The Mg$_\text{i}^{0}$ defect in AlZn$_2$MgCa (space group I$\bar{4}$m2) (25-atom host supercell, chemical potentials taken from the elemental phases) was studied in vdW-DF2 (remark: doubtful: it includes the strain energy of another functional's geometry), where its formation energy equals 2.29 eV.

BiSn$_5$Sb$_4$ (space group I4/mmm) was studied in hybrid DFT (HSE06), where its calculated band gap equals 0.00 eV.

Within vdW-DF-cx, the Pb$_\text{Ti}$ defect in GaTi$_2$N MAX phase (1 in every 16 substituted) is found to have a density of states within about 0.4 eV of the Fermi level of 0.462 states/eV per atom.

SnPtNb$_{14}$ (space group Cmmm) was studied in DFT (LDA) (remark: doubtful: it includes the strain energy of another functional's geometry), where its formation energy equals -0.09 eV per atom.

I substituting for Cl (site 3 of 4) in SrCl4 (space group P-1) (1 in 24) was studied in AM05 (remark: doubtful: it includes the strain energy of another functional's geometry), where its substitution energy equals -0.36 eV.

Within DFT (r2SCAN), Li6Be3Si2Ge (space group Imm2) is found to have a formation energy of -0.19 eV per atom.

The (11-20) surface of CsO3Cl (space group R3m) (12.7 Å film) was studied in r2SCAN+rVV10, where its electron affinity equals 0.82 eV.

Within DFT (PBEsol), Sn$_8$AuNiSb$_{10}$ (space group Cmmm) is found to have a formation energy of 0.02 eV per atom.